Relaxed structures from a DFT study of a Si dangling bond (backed by three C) near the interface of SiO2 on 4H-SiC(1-100)

They can include metastable forms and reference structures, such as a clean host or a free molecule. Learned potentials proposed many of the starting structures, and made any amorphous part.

A reaction's end (C80H5O70Si112, net moment 1 μB), relaxed in r2SCAN:
267
Lattice="12.3112 0 0 0 10.0772 0 -0.1149 0.7693 25.09" pbc="T T T"
Si 7.627 5.176 0.189
Si 4.532 5.286 0.173
C 7.764 7.081 0.204
C 1.493 7.192 0.239
C 4.608 7.2 0.157
H 3.039 10.039 0.175
Si 1.483 5.302 0.314
Si 10.753 5.153 0.351
C 10.745 7.045 0.373
Si 6.099 2.702 1.138
Si 3.03 2.792 1.125
C 6.078 4.586 1.055
C 9.157 4.551 1.131
Si 3.059 7.773 1.13
Si 6.166 7.782 1.054
Si 9.188 2.707 1.227
Si 12.299 2.661 1.16
C 12.304 4.547 1.177
C 3.038 4.686 1.186
Si 9.217 7.769 1.198
Si 12.285 7.771 1.184
C 3.047 9.641 1.199
C 12.238 9.649 1.193
C 6.17 9.665 1.16
C 9.196 9.664 1.179
Si 1.502 0.205 2.043
Si 4.596 0.214 2.023
C 1.531 2.098 2.034
C 4.555 2.112 2.007
Si 7.668 0.2 2.09
Si 10.727 0.197 2.096
C 7.637 2.097 2.07
C 10.746 2.092 2.074
Si 6.113 5.228 2.877
Si 9.184 5.223 2.917
Si 3.048 5.261 2.949
C 3.056 7.15 2.92
C 6.152 7.128 2.855
C 9.21 7.12 2.95
C 12.289 7.113 2.945
Si 12.286 5.212 2.95
Si 1.516 2.718 3.819
Si 4.574 2.721 3.8
Si 7.654 2.717 3.83
Si 10.744 2.715 3.836
C 1.514 4.608 3.844
C 4.588 4.612 3.808
C 7.647 4.605 3.804
C 10.73 4.602 3.819
Si 7.666 7.747 3.813
Si 10.75 7.743 3.838
Si 1.516 7.758 3.826
Si 4.606 7.764 3.784
C 1.502 9.647 3.823
C 7.671 9.635 3.848
C 4.598 9.652 3.806
C 10.738 9.632 3.854
Si 3.05 0.196 4.701
Si 6.126 0.198 4.71
Si 9.206 0.193 4.735
Si 12.282 0.196 4.724
C 3.046 2.092 4.703
C 6.114 2.092 4.694
C 9.202 2.091 4.72
C 12.284 2.093 4.714
Si 1.507 5.238 5.619
Si 4.59 5.238 5.586
Si 7.66 5.237 5.588
Si 10.738 5.237 5.599
C 1.512 7.132 5.61
C 4.599 7.135 5.574
C 7.668 7.13 5.592
C 10.747 7.127 5.612
Si 3.043 2.717 6.475
Si 6.124 2.716 6.463
Si 9.209 2.717 6.495
Si 12.276 2.719 6.488
C 3.053 4.607 6.499
C 6.121 4.603 6.469
C 9.204 4.606 6.486
C 12.269 4.608 6.501
Si -0.031 7.754 6.505
Si 3.059 7.754 6.485
Si 6.134 7.756 6.476
Si 9.208 7.755 6.493
C 3.047 9.643 6.482
C 6.131 9.644 6.484
C 9.213 9.643 6.506
C 12.28 9.642 6.5
C 4.588 2.089 7.334
C 1.497 2.092 7.363
C 7.664 2.091 7.359
C 10.75 2.1 7.401
Si 1.506 10.274 7.378
Si 4.589 10.271 7.359
Si 7.671 10.275 7.375
Si 10.75 10.278 7.4
Si 6.122 5.236 8.239
C 6.144 7.128 8.248
Si 3.053 5.234 8.286
Si 9.208 5.24 8.267
Si 12.261 5.238 8.286
C -0.038 7.131 8.292
C 3.062 7.129 8.273
C 9.21 7.133 8.272
Si 1.486 2.71 9.134
Si 4.592 2.716 9.087
Si 7.664 2.719 9.127
C 7.655 4.606 9.104
Si 4.621 7.743 9.148
C 4.595 9.627 9.128
C 7.68 9.645 9.148
Si 10.751 2.726 9.192
C 1.489 4.6 9.156
C 4.608 4.605 9.174
C 10.727 4.617 9.217
Si 1.513 7.755 9.157
Si 7.674 7.76 9.156
Si 10.73 7.761 9.189
C 1.499 9.642 9.158
C 10.755 9.65 9.181
C 3.051 2.058 9.921
C 6.111 2.081 9.966
C 9.196 2.091 10.029
Si 3.059 10.239 10.014
Si 6.127 10.275 9.999
C -0.016 2.111 10.117
Si -0.024 10.284 10.091
Si 9.215 10.285 10.054
Si 1.481 5.248 10.925
Si 7.648 5.247 10.851
C 1.518 7.139 10.935
C 4.663 7.124 10.937
C 7.68 7.144 10.943
Si 4.645 5.231 10.988
Si 10.719 5.27 11.026
C 10.711 7.163 11.001
Si 3.033 2.713 11.617
Si 6.067 2.689 11.717
Si 9.212 2.697 11.801
C 3.031 4.6 11.753
C 9.121 4.573 11.782
Si 3.107 7.705 11.784
Si -0.029 7.779 11.814
Si 6.172 7.808 11.841
C 3.064 9.575 11.799
C 6.143 9.682 11.768
C 9.219 9.705 11.846
Si -0.016 2.767 11.938
C 6.208 4.561 11.867
C -0.046 4.663 11.938
Si 9.175 7.828 11.884
C -0.022 9.641 11.889
C 4.517 2.109 12.594
C 7.604 2.124 12.637
Si 4.588 10.295 12.642
C 1.612 2.059 12.657
C 10.733 2.099 12.727
Si 1.563 10.232 12.7
Si 7.647 10.334 12.681
Si 10.759 10.303 12.803
O 8.697 4.955 13.156
O 3.28 6.934 13.239
O -0.061 7.125 13.317
Si 7.152 4.468 13.529
Si 2.987 5.343 13.462
O 6.38 7.498 13.471
O 8.97 7.574 13.517
Si 0.08 5.527 13.625
H 10.665 2.487 13.754
O 7.317 2.847 13.895
O 2.123 2.53 13.959
Si 3.766 2.78 14.135
O 1.56 5.253 14.205
O 1.718 9.728 14.23
O 7.595 9.727 14.2
O 4.005 4.409 14.332
Si 7.651 8.095 14.348
O 10.812 9.834 14.373
O 11.373 5.136 14.81
O 6.651 5.122 14.882
O 4.213 2.077 15.494
H 8.098 2.2 15.591
O 2.778 7.747 15.744
Si 1.742 9.003 15.673
O 7.648 7.815 15.941
Si 11.176 9.424 15.905
O 0.219 8.516 15.957
O 8.42 1.883 16.445
O 11.079 3.104 16.402
Si 11.339 4.696 16.367
Si 6.097 5.17 16.399
O 5.063 6.421 16.445
O 9.947 8.683 16.619
H 7.813 1.172 16.676
O 11.545 0.613 16.814
Si 3.977 7.536 16.83
O 2.262 10.101 16.762
Si 4.184 2.843 16.925
O 5.467 3.796 16.971
O 2.934 3.857 17.077
O 0.447 4.957 17.147
O 10.107 5.428 17.096
O 4.612 9.037 17.092
O 7.394 5.294 17.3
Si 8.506 8.339 17.257
Si 11.682 2.047 17.462
Si 3.572 10.154 17.729
O 0.919 2.439 17.754
Si 1.522 3.94 17.843
O 4.16 1.577 17.941
Si 8.789 5.52 18.029
O 7.745 9.618 17.978
O 3.249 7.107 18.218
O 8.687 7.136 18.36
O 10.993 2.169 18.915
O 8.877 4.366 19.178
O 3.182 9.594 19.201
O 1.824 4.362 19.373
Si 8.012 10.198 19.516
Si 3.331 8.013 19.563
O 9.585 9.78 19.608
O 7.878 1.773 19.81
O 4.814 7.771 20.15
Si 8.553 3.239 20.33
O 11.694 8.157 20.341
Si 11.274 2.169 20.512
O 2.085 7.6 20.479
O 7.013 9.305 20.488
Si 10.675 9.377 20.731
Si 1.206 4.345 20.866
O 11.54 0.647 21.015
O 0.2 3.086 20.989
O 9.903 2.784 21.11
O 0.383 5.737 21.068
Si 0.607 7.344 21.072
Si 6.106 8.057 21.073
O 6.927 6.663 21.239
O 7.78 4.168 21.457
O 2.432 4.146 21.944
O 9.683 8.987 21.941
Si 7.801 5.642 22.165
O 9.237 6.434 22.348
O 5.488 8.331 22.537
O 0.612 7.907 22.576
Si 9.376 7.901 23.064
O 2.934 8.97 23.114
Si 2.741 4.513 23.489
Si 1.403 8.799 23.644
Si 4.472 8.932 23.615
O 7.312 5.474 23.717
O 0.769 10.315 23.685
O 4.967 10.497 23.737
O 4.093 5.425 23.753
O 7.647 0.909 23.859
O 10.495 0.88 23.889
O 1.457 5.43 23.905
O 7.999 8.253 23.901
H 10.695 5.503 24.032
O 10.651 8.134 24.045
Si 11.984 1.048 24.564
Si 6.171 1.125 24.554
Si 9.071 1.216 24.6
O 2.858 3.268 24.568
O 5.958 2.735 24.749
O -0.092 2.667 24.769
O 9.081 2.838 24.815

A reaction's end (C80H5O70Si112, net moment 1 μB), relaxed in r2SCAN:
267
Lattice="12.3112 0 0 0 10.0772 0 -0.1149 0.7693 25.09" pbc="T T T"
Si 7.625 5.176 0.183
Si 4.531 5.288 0.171
C 7.762 7.081 0.201
C 1.492 7.192 0.233
C 4.607 7.202 0.151
H 3.037 10.04 0.171
Si 10.752 5.154 0.346
Si 1.482 5.302 0.31
C 10.744 7.046 0.368
Si 6.098 2.702 1.135
Si 3.03 2.793 1.122
C 6.077 4.587 1.051
C 9.155 4.552 1.126
Si 3.057 7.773 1.125
Si 6.164 7.783 1.05
Si 9.187 2.708 1.223
Si 12.297 2.661 1.156
C 12.303 4.547 1.172
C 3.037 4.687 1.182
Si 9.215 7.769 1.194
Si 12.283 7.771 1.179
C 3.045 9.642 1.195
C 12.236 9.649 1.189
C 6.169 9.666 1.157
C 9.194 9.664 1.176
Si 1.5 0.205 2.038
Si 4.594 0.215 2.019
C 1.53 2.098 2.03
C 4.553 2.113 2.004
Si 7.666 0.201 2.086
Si 10.725 0.197 2.092
C 7.635 2.097 2.066
C 10.745 2.092 2.07
Si 6.111 5.229 2.873
Si 9.181 5.223 2.913
Si 12.284 5.212 2.946
Si 3.046 5.262 2.945
C 6.149 7.128 2.851
C 9.208 7.12 2.945
C 12.287 7.113 2.939
C 3.054 7.15 2.915
Si 1.513 2.718 3.815
Si 4.571 2.721 3.797
Si 7.652 2.717 3.827
Si 10.742 2.715 3.832
C 1.512 4.608 3.84
C 4.586 4.612 3.804
C 7.645 4.605 3.8
C 10.728 4.602 3.814
Si 7.664 7.747 3.808
Si 10.749 7.744 3.833
Si 1.514 7.759 3.821
Si 4.603 7.764 3.78
C 1.5 9.647 3.819
C 7.668 9.636 3.844
C 4.595 9.652 3.802
C 10.736 9.633 3.851
Si 3.047 0.196 4.697
Si 6.124 0.198 4.706
Si 9.203 0.193 4.731
Si 12.28 0.196 4.72
C 3.044 2.092 4.699
C 6.112 2.092 4.691
C 9.2 2.091 4.716
C 12.281 2.094 4.71
Si 1.503 5.238 5.615
Si 4.587 5.239 5.582
Si 7.657 5.237 5.584
Si 10.735 5.237 5.595
C 1.51 7.132 5.605
C 4.596 7.136 5.57
C 7.666 7.13 5.587
C 10.745 7.128 5.606
Si 3.039 2.717 6.471
Si 6.121 2.716 6.46
Si 9.207 2.717 6.491
Si 12.273 2.719 6.485
C 3.049 4.607 6.494
C 6.118 4.604 6.465
C 9.202 4.607 6.481
C 12.265 4.608 6.498
Si 3.056 7.754 6.48
Si 6.131 7.757 6.471
Si 9.206 7.755 6.487
Si 12.278 7.754 6.501
C 3.044 9.642 6.478
C 6.128 9.644 6.48
C 9.21 9.643 6.502
C 12.278 9.642 6.497
C 4.585 2.089 7.329
C 1.494 2.092 7.361
C 7.661 2.092 7.354
C 10.747 2.1 7.399
Si 1.504 10.274 7.376
Si 4.585 10.271 7.355
Si 7.668 10.275 7.37
Si 10.748 10.278 7.395
Si 6.118 5.236 8.234
C 6.141 7.128 8.243
Si 3.049 5.234 8.282
Si 9.204 5.24 8.263
Si 12.257 5.238 8.283
C 3.058 7.129 8.269
C 9.209 7.133 8.264
C 12.271 7.131 8.287
Si 1.482 2.709 9.132
Si 4.588 2.716 9.082
Si 7.661 2.719 9.123
C 7.652 4.607 9.1
Si 4.617 7.743 9.143
Si 7.675 7.76 9.147
C 4.591 9.627 9.124
C 7.677 9.646 9.144
Si 10.748 2.726 9.191
C 1.484 4.6 9.153
C 4.603 4.605 9.168
C 10.722 4.617 9.215
Si 1.511 7.754 9.156
Si 10.729 7.76 9.182
C 1.498 9.641 9.159
C 10.752 9.65 9.175
C 3.047 2.058 9.919
C 6.106 2.081 9.959
C 9.192 2.093 10.028
Si 3.055 10.238 10.014
Si 6.125 10.275 9.993
Si 9.213 10.287 10.048
C -0.019 2.11 10.116
Si -0.029 10.283 10.088
Si 7.642 5.247 10.848
Si 1.476 5.247 10.922
C 1.516 7.138 10.935
C 4.66 7.123 10.931
C 7.683 7.145 10.93
Si 4.64 5.229 10.982
Si 10.712 5.269 11.025
C 10.711 7.162 10.992
Si 3.029 2.709 11.619
Si 6.065 2.689 11.711
C 3.026 4.596 11.747
Si 9.205 2.698 11.804
C 9.112 4.575 11.787
Si 3.108 7.707 11.783
Si -0.033 7.776 11.812
Si 6.176 7.809 11.821
C 3.073 9.58 11.807
C 6.129 9.686 11.764
C 9.216 9.705 11.839
Si -0.019 2.764 11.939
C 6.2 4.561 11.857
C -0.054 4.66 11.934
Si 9.179 7.828 11.871
C -0.027 9.638 11.881
C 4.515 2.101 12.59
C 7.597 2.125 12.636
Si 4.584 10.297 12.638
C 1.61 2.052 12.664
C 10.729 2.097 12.726
Si 1.557 10.223 12.704
Si 7.644 10.336 12.67
Si 10.757 10.299 12.799
O 8.678 4.956 13.161
O 3.272 6.929 13.236
O 12.236 7.118 13.315
O 6.422 7.469 13.438
Si 7.131 4.459 13.529
Si 2.978 5.338 13.455
O 8.998 7.573 13.508
Si 0.07 5.521 13.621
H 10.66 2.487 13.752
O 7.291 2.843 13.89
O 2.126 2.514 13.969
Si 3.766 2.781 14.135
O 1.551 5.246 14.195
O 1.645 9.686 14.225
O 7.598 9.718 14.188
O 4.537 9.768 14.183
O 3.991 4.409 14.331
Si 7.672 8.085 14.33
O 10.805 9.827 14.369
O 11.374 5.117 14.816
H 5.091 10.187 14.85
O 6.581 5.12 14.864
H 4.874 7.858 15.034
O 4.243 2.1 15.499
Si 1.735 8.977 15.674
O 2.735 7.696 15.781
O 7.641 7.808 15.925
Si 11.171 9.417 15.902
O 0.206 8.512 15.992
Si 11.369 4.711 16.383
Si 6.146 5.115 16.422
O 11.032 3.128 16.467
O 5.101 6.33 16.639
O 9.933 8.688 16.613
O 2.268 10.091 16.742
O 11.504 0.637 16.79
Si 4.012 7.52 16.805
Si 4.226 2.832 16.947
O 5.549 3.73 17.014
O 2.996 3.867 17.107
O 0.503 4.944 17.114
O 4.617 9.038 17.12
O 7.53 5.197 17.193
O 10.204 5.5 17.158
Si 8.485 8.35 17.244
Si 11.711 2.05 17.467
O 0.955 2.433 17.698
Si 3.555 10.141 17.738
Si 1.563 3.934 17.832
O 4.157 1.559 17.947
Si 8.84 5.532 18.027
O 7.754 9.638 17.962
O 3.246 7.124 18.203
O 8.639 7.137 18.346
O 11.052 2.155 18.932
O 8.912 4.373 19.177
O 3.147 9.594 19.208
O 1.815 4.335 19.375
Si 8.015 10.205 19.498
Si 3.323 8.008 19.55
O 9.591 9.789 19.605
O 7.895 1.789 19.783
O 4.81 7.787 20.144
Si 8.569 3.247 20.329
O 11.69 8.149 20.34
Si 11.292 2.158 20.535
O 2.086 7.581 20.476
O 7.015 9.317 20.474
Si 10.673 9.372 20.731
Si 1.209 4.339 20.872
O 0.213 3.074 21.024
O 11.544 10.711 21.035
O 9.914 2.78 21.109
O 0.379 5.728 21.065
Si 0.607 7.336 21.068
Si 6.104 8.068 21.062
O 6.928 6.673 21.232
O 7.787 4.176 21.445
O 2.444 4.151 21.94
O 9.673 8.985 21.934
Si 7.798 5.651 22.158
O 9.237 6.435 22.345
O 5.492 8.341 22.529
O 0.612 7.903 22.571
Si 9.372 7.902 23.062
O 2.934 8.969 23.108
Si 2.746 4.515 23.487
Si 1.403 8.798 23.638
Si 4.472 8.934 23.608
O 7.308 5.478 23.71
O 0.768 10.313 23.681
O 4.963 10.501 23.734
O 4.096 5.427 23.751
O 7.644 0.91 23.855
O 10.493 0.881 23.885
O 1.459 5.429 23.901
O 7.997 8.254 23.899
H 10.694 5.503 24.027
O 10.649 8.137 24.041
Si 11.983 1.047 24.56
Si 6.168 1.126 24.551
Si 9.069 1.216 24.596
O 2.86 3.269 24.565
O 5.957 2.736 24.745
O -0.093 2.667 24.764
O 9.079 2.838 24.811

A reaction's end (C80H5O70Si112, net moment 1 μB), relaxed in r2SCAN:
267
Lattice="12.3112 0 0 0 10.0772 0 -0.1149 0.7693 25.09" pbc="T T T"
Si 7.627 5.176 0.189
Si 4.531 5.286 0.174
C 7.764 7.081 0.204
C 1.493 7.192 0.239
C 4.607 7.2 0.157
H 3.038 10.04 0.175
Si 1.483 5.302 0.314
Si 10.753 5.153 0.352
C 10.745 7.045 0.373
Si 6.099 2.702 1.139
Si 3.03 2.793 1.125
C 6.078 4.586 1.055
C 9.157 4.551 1.132
Si 3.059 7.773 1.13
Si 6.166 7.782 1.054
Si 9.188 2.707 1.227
Si 12.299 2.661 1.16
C 12.304 4.547 1.177
C 3.038 4.686 1.186
Si 9.217 7.769 1.198
Si 12.284 7.771 1.184
C 3.046 9.641 1.199
C 12.238 9.649 1.193
C 6.17 9.665 1.16
C 9.196 9.664 1.179
Si 1.502 0.205 2.043
Si 4.596 0.214 2.023
C 1.531 2.098 2.034
C 4.555 2.112 2.007
Si 7.668 0.2 2.09
Si 10.726 0.197 2.096
C 7.636 2.097 2.07
C 10.746 2.092 2.074
Si 6.113 5.228 2.877
Si 9.183 5.223 2.918
Si 3.048 5.261 2.949
C 3.056 7.15 2.92
C 6.151 7.128 2.855
C 9.21 7.12 2.95
C 12.288 7.113 2.945
Si 12.286 5.212 2.95
Si 1.515 2.718 3.819
Si 4.573 2.721 3.8
Si 7.654 2.717 3.83
Si 10.744 2.715 3.837
C 1.514 4.608 3.844
C 4.588 4.612 3.808
C 7.647 4.605 3.804
C 10.73 4.602 3.819
Si 7.666 7.747 3.813
Si 10.75 7.744 3.838
Si 1.515 7.759 3.826
Si 4.605 7.764 3.784
C 1.502 9.647 3.823
C 7.67 9.635 3.848
C 4.597 9.652 3.806
C 10.738 9.633 3.854
Si 3.05 0.196 4.701
Si 6.126 0.198 4.71
Si 9.205 0.193 4.735
Si 12.282 0.196 4.724
C 3.046 2.092 4.703
C 6.114 2.092 4.695
C 9.202 2.091 4.72
C 12.283 2.094 4.714
Si 1.506 5.238 5.619
Si 4.589 5.239 5.586
Si 7.659 5.237 5.588
Si 10.737 5.237 5.599
C 1.512 7.133 5.61
C 4.599 7.135 5.574
C 7.668 7.13 5.592
C 10.747 7.127 5.612
Si 3.043 2.717 6.475
Si 6.124 2.716 6.463
Si 9.209 2.717 6.495
Si 12.276 2.719 6.488
C 3.053 4.608 6.499
C 6.12 4.603 6.469
C 9.204 4.607 6.486
C 12.268 4.608 6.502
Si 3.059 7.754 6.485
Si 6.133 7.756 6.476
Si 9.207 7.755 6.493
Si 12.28 7.754 6.505
C 3.047 9.643 6.482
C 6.131 9.644 6.484
C 9.213 9.643 6.506
C 12.28 9.642 6.5
C 4.588 2.089 7.334
C 1.496 2.092 7.363
C 7.663 2.091 7.359
C 10.749 2.1 7.401
Si 1.505 10.274 7.378
Si 4.588 10.271 7.359
Si 7.671 10.275 7.375
Si 10.75 10.278 7.4
Si 6.121 5.236 8.238
C 6.143 7.128 8.248
Si 3.053 5.235 8.286
Si 9.208 5.24 8.267
Si 12.261 5.238 8.286
C -0.039 7.131 8.292
C 3.061 7.129 8.273
C 9.21 7.133 8.272
Si 1.485 2.71 9.134
Si 4.592 2.716 9.087
Si 7.664 2.719 9.127
C 7.655 4.606 9.104
Si 4.621 7.743 9.148
C 4.595 9.627 9.128
C 7.68 9.645 9.148
Si 10.751 2.726 9.192
C 1.488 4.6 9.156
C 4.607 4.605 9.174
C 10.726 4.617 9.217
Si 1.513 7.755 9.157
Si 7.674 7.76 9.156
Si 10.73 7.761 9.189
C 1.499 9.642 9.158
C 10.755 9.65 9.181
C 3.051 2.058 9.921
C 6.11 2.081 9.966
C 9.195 2.091 10.029
Si 3.059 10.239 10.014
Si 6.127 10.275 9.999
C -0.016 2.111 10.117
Si -0.025 10.284 10.091
Si 9.215 10.285 10.054
Si 1.481 5.248 10.925
Si 7.648 5.247 10.851
C 1.517 7.139 10.935
C 4.662 7.124 10.937
C 7.68 7.144 10.943
Si 4.645 5.231 10.988
Si 10.719 5.27 11.026
C 10.711 7.163 11.001
Si 3.032 2.713 11.617
Si 6.066 2.689 11.716
Si 9.211 2.697 11.802
C 3.031 4.6 11.753
C 9.121 4.573 11.782
Si 3.107 7.705 11.784
Si -0.029 7.779 11.814
Si 6.172 7.808 11.841
C 3.064 9.575 11.799
C 6.142 9.682 11.768
C 9.219 9.705 11.846
Si -0.017 2.767 11.938
C 6.207 4.561 11.866
C -0.047 4.663 11.938
Si 9.174 7.828 11.883
C -0.022 9.641 11.889
C 4.517 2.109 12.593
C 7.603 2.124 12.637
Si 4.587 10.295 12.642
C 1.611 2.059 12.658
C 10.733 2.099 12.728
Si 1.563 10.232 12.7
Si 7.647 10.334 12.681
Si 10.759 10.302 12.804
O 8.697 4.955 13.156
O 3.279 6.934 13.239
O -0.061 7.125 13.317
Si 7.151 4.469 13.528
Si 2.987 5.343 13.462
O 6.38 7.497 13.47
O 8.97 7.574 13.517
Si 0.08 5.528 13.625
H 10.664 2.486 13.755
O 7.315 2.847 13.895
O 2.123 2.529 13.959
Si 3.765 2.78 14.135
O 1.56 5.253 14.205
O 1.719 9.726 14.23
O 7.594 9.727 14.199
O 4.005 4.409 14.332
Si 7.651 8.095 14.348
O 10.813 9.833 14.372
O 11.374 5.137 14.811
O 6.651 5.123 14.88
O 4.213 2.076 15.493
H 8.094 2.199 15.591
O 2.779 7.745 15.744
Si 1.743 9.002 15.673
O 7.648 7.815 15.941
Si 11.177 9.423 15.905
O 0.22 8.515 15.957
O 8.432 1.871 16.434
O 11.082 3.104 16.402
Si 11.341 4.696 16.368
Si 6.098 5.169 16.398
O 5.064 6.419 16.447
O 9.948 8.684 16.619
H 7.822 1.165 16.673
O 11.548 0.612 16.813
Si 3.977 7.534 16.83
O 2.264 10.1 16.761
Si 4.186 2.842 16.924
O 5.471 3.793 16.97
O 2.937 3.856 17.078
O 0.45 4.956 17.147
O 10.111 5.428 17.099
O 4.613 9.035 17.092
O 7.398 5.293 17.297
Si 8.506 8.338 17.257
Si 11.684 2.046 17.462
Si 3.573 10.153 17.728
O 0.921 2.438 17.755
Si 1.524 3.94 17.843
O 4.162 1.575 17.94
Si 8.791 5.519 18.029
O 7.745 9.617 17.979
O 3.249 7.106 18.219
O 8.687 7.135 18.36
O 10.995 2.168 18.914
O 8.877 4.365 19.178
O 3.182 9.593 19.2
O 1.827 4.362 19.373
Si 8.012 10.197 19.517
Si 3.332 8.013 19.563
O 9.586 9.779 19.608
O 7.878 1.772 19.81
O 4.815 7.771 20.149
Si 8.554 3.238 20.331
O 11.695 8.157 20.341
Si 11.275 2.168 20.511
O 2.087 7.6 20.48
O 7.014 9.305 20.489
Si 10.676 9.376 20.731
Si 1.207 4.345 20.866
O 11.541 0.646 21.015
O 0.201 3.085 20.988
O 9.905 2.784 21.11
O 0.384 5.737 21.068
Si 0.608 7.344 21.072
Si 6.106 8.056 21.074
O 6.928 6.663 21.24
O 7.781 4.167 21.458
O 2.433 4.146 21.944
O 9.684 8.987 21.94
Si 7.801 5.642 22.165
O 9.238 6.433 22.348
O 5.487 8.33 22.536
O 0.612 7.907 22.576
Si 9.376 7.901 23.064
O 2.934 8.97 23.114
Si 2.741 4.513 23.489
Si 1.403 8.799 23.644
Si 4.472 8.932 23.615
O 7.312 5.474 23.717
O 0.769 10.315 23.685
O 4.968 10.497 23.736
O 4.093 5.425 23.754
O 7.646 0.909 23.859
O 10.495 0.88 23.889
O 1.458 5.43 23.905
O 7.999 8.253 23.901
H 10.695 5.502 24.032
O 10.651 8.135 24.046
Si 11.984 1.048 24.564
Si 6.171 1.125 24.554
Si 9.071 1.216 24.6
O 2.858 3.268 24.568
O 5.957 2.735 24.749
O -0.092 2.667 24.769
O 9.081 2.838 24.815
